{"formula": "hexagonal Zr₃Pt₂In₃", "sg": "P6̄2m", "xc": "r²SCAN", "field gradient Vzz (Zr) [×10²¹ V/m²]": 8.08, "field gradient's asymmetry (Zr)": 0.44, "quadrupole coupling size (Zr) [MHz]": 34.4, "highest NQR line (Zr) [MHz]": 9.96, "field gradient Vzz (In) [×10²¹ V/m²]": -8.50, "field gradient's asymmetry (In)": 0.32}
{"formula": "monoclinic Rb₂LaInBr₆", "sg": "P2₁/c", "xc": "r²SCAN+rVV10", "field gradient Vzz (Rb) [×10²¹ V/m²]": -1.77, "field gradient's asymmetry (Rb)": 0.66, "quadrupole coupling size (Rb) [MHz]": 5.71, "highest NQR line (Rb) [MHz]": 3.05, "field gradient Vzz (La) [×10²¹ V/m²]": 1.41, "field gradient's asymmetry (La)": 0.98}
{"formula": "orthorhombic Ti₅In", "sg": "Cmmm", "xc": "r²SCAN", "field gradient Vzz (In) [×10²¹ V/m²]": 4.34, "field gradient's asymmetry (In)": 0.14, "quadrupole coupling size (In) [MHz]": 81.0, "highest NQR line (In) [MHz]": 13.5}
{"formula": "trigonal CdAlNpO₆", "sg": "P3̄1c", "xc": "r²SCAN", "field gradient Vzz (Np) [×10²¹ V/m²]": 33.0, "field gradient's asymmetry (Np)": 0.00, "field gradient Vzz (O) [×10²¹ V/m²]": -3.29, "field gradient's asymmetry (O)": 0.82, "quadrupole coupling size (O) [MHz]": 2.04, "highest NQR line (O) [MHz]": 0.555}
{"formula": "trigonal RbAu₃Se₂", "sg": "P3̄m1", "xc": "r²SCAN+rVV10", "field gradient Vzz (Rb) [×10²¹ V/m²]": 1.99, "field gradient's asymmetry (Rb)": 0.00, "quadrupole coupling size (Rb) [MHz]": 6.44, "highest NQR line (Rb) [MHz]": 3.22, "field gradient Vzz (Se) [×10²¹ V/m²]": 8.84, "field gradient's asymmetry (Se)": 0.00}
{"formula": "orthorhombic BaMg₆", "sg": "Pnma", "xc": "r²SCAN", "field gradient Vzz (Ba) [×10²¹ V/m²]": 3.04, "field gradient's asymmetry (Ba)": 0.96, "quadrupole coupling size (Ba) [MHz]": 17.4, "highest NQR line (Ba) [MHz]": 9.92}
{"formula": "monoclinic ScNb₅C₆", "sg": "C2/m", "xc": "r²SCAN", "field gradient Vzz (Sc) [×10²¹ V/m²]": -0.25, "field gradient's asymmetry (Sc)": 0.27, "quadrupole coupling size (Sc) [MHz]": 1.35, "highest NQR line (Sc) [MHz]": 0.287}
{"formula": "RbAg2NbCl8", "sg": "P-1", "xc": "r²SCAN+rVV10", "field gradient Vzz (Rb) [×10²¹ V/m²]": -3.62, "field gradient's asymmetry (Rb)": 0.16, "quadrupole coupling size (Rb) [MHz]": 11.7, "highest NQR line (Rb) [MHz]": 5.86, "field gradient Vzz (Ag) [×10²¹ V/m²]": 7.79, "field gradient's asymmetry (Ag)": 0.83}